First-principles data

We ran DFT-HSE06 on an oxygen substitutional on nitrogen (site 2 of 3) in Ga6Al2N3As5 in #1 (on 1 of 6 sublattice sites) (remark: doubtful) and found that its net spin moment of the cell is 0.000 μB and its largest spin moment on one atom is 0.000 μB. When the (010) surface of Ga2AlAs3 in Cc (3.5 Å film) is calculated with DFT (LDA), the ionization energy is 5.66 eV. When a (010)-oriented CaPtGa2 surface in #63 (film thickness 15.1 Å) is calculated with r²SCAN+SOC, the calculated band gap is 0.00 eV. We ran vdW-DF3-opt1 on SnGe2SiO8 in #10 and found that its hole mass (harmonic mean over directions) is 1.469 m_e.